DFT results

1. LaRhIn2 in Cmcm, no. 63: r2SCAN meta-GGA mass density 8.43 g cm⁻³, energy relative to the most stable decomposition products -47 meV per atom, cohesive energy of the solid 4.31 eV atom⁻¹, electronic density of states at the Fermi level N(EF) 0.40 per eV per atom
2. LiVAs in Pnma, no. 62: r2SCAN meta-GGA mass density 4.98 g cm⁻³, cohesive energy of the solid 3.61 eV atom⁻¹, electronic density of states at the Fermi level N(EF) 0.108 per eV per atom
3. Al2(CN2)Br4 in C2/m: r2SCAN+D4 mass density 2.85 g cm⁻³, energy relative to the most stable decomposition products 59 meV per atom
4. AgYOS in P4/nmm, no. 129: r2SCAN+rVV10 mass density 6.02 g cm⁻³, energy relative to the most stable decomposition products 63 meV per atom, cohesive energy of the solid 5.57 eV atom⁻¹
5. LiRhH3 in Pm-3m, no. 221: DFT (PBEsol) mass density 4.82 g cm⁻³, electronic density of states at the Fermi level N(EF) 0.13 per eV per atom
6. RbGeI3 in P212121, no. 19: r2SCAN+rVV10 mass density 4.69 g cm⁻³, energy relative to the most stable decomposition products -16 meV per atom, cohesive energy of the solid 2.74 eV atom⁻¹
7. ThOTe in P4/nmm: r2SCAN meta-GGA mass density 8.52 g cm⁻³, energy relative to the most stable decomposition products -92 meV per atom, cohesive energy of the solid 6.58 eV atom⁻¹ [experiment: density 9.72 g/cm³ (PbFCl type, X-ray density, X-ray diffraction)]
8. PtTe2 in P-3m1, no. 164: rev-vdW-DF2 mass density 9.94 g cm⁻³, energy relative to the most stable decomposition products -74 meV per atom, electronic density of states at the Fermi level N(EF) 0.46 per eV per atom [experiment: density 10.16 g/cm³ (moncheite)]
9. Nb4W in Fmmm, no. 69: r2SCAN meta-GGA mass density 10.54 g cm⁻³, energy relative to the most stable decomposition products 6 meV per atom, cohesive energy of the solid 6.75 eV atom⁻¹, electronic density of states at the Fermi level N(EF) 1.12 per eV per atom
10. TlBiMo2O8 in Ima2, no. 46: r2SCAN meta-GGA mass density 6.01 g cm⁻³, cohesive energy of the solid 5.05 eV atom⁻¹
11. CsW4S8 in P-1, no. 2: r2SCAN+rVV10 mass density 5.86 g cm⁻³, energy relative to the most stable decomposition products 46 meV per atom
12. K2PdH5 in P4/mmm, no. 123: r2SCAN+rVV10 mass density 2.57 g cm⁻³, energy relative to the most stable decomposition products 24 meV per atom, cohesive energy of the solid 2.54 eV atom⁻¹, electronic density of states at the Fermi level N(EF) 0.09 per eV per atom
13. LaB2N2 in Cmmm, no. 65: r2SCAN meta-GGA mass density 5.49 g cm⁻³, energy relative to the most stable decomposition products 137 meV per atom, cohesive energy of the solid 6.40 eV atom⁻¹, electronic density of states at the Fermi level N(EF) 0.15 per eV per atom
14. Pd2AgCd in I4/mmm, no. 139: r2SCAN meta-GGA mass density 10.92 g cm⁻³, energy relative to the most stable decomposition products -10 meV per atom, cohesive energy of the solid 3.34 eV atom⁻¹, electronic density of states at the Fermi level N(EF) 0.22 per eV per atom
15. beta-Ge3N4 in P63/m, no. 176: r2SCAN meta-GGA mass density 5.27 g cm⁻³, energy relative to the most stable decomposition products -155 meV per atom, cohesive energy of the solid 4.56 eV atom⁻¹ [experiment: Ge3N4 (rhombohedral, R-3): density 5.25 g/cm³ (pycnometry)]
16. Ba2BiGaO6 in Fm-3m, no. 225: r2SCAN meta-GGA mass density 7.75 g cm⁻³, energy relative to the most stable decomposition products 5 meV per atom, cohesive energy of the solid 4.79 eV atom⁻¹